First-principles data

## NiTi₂, slab model of the (111) surface, approximately 10 Å thick, with W on the outermost Ti sites
SCAN results
work function Φ: 4.79 eV

## Al₄PAs₂Sb (Cm), (010)-oriented surface, t_film = 10.2 Å
optB88-vdW results
VBM depth below vacuum: 5.27 eV